DFT results

- Mo3P [I-42m], ε_[100] = +1.6%, uniaxial: PBE density of states within about 0.4 eV of the Fermi level 0.695 states/eV per atom
- Co4GeSi3 [P2_1], ε_[001] = +0.5%, uniaxial: PBEsol density of states within about 0.4 eV of the Fermi level 0.372 states/eV per atom, energy relative to the unstrained cell 0.229 meV/atom, uniaxial stress, positive in tension 1.467 GPa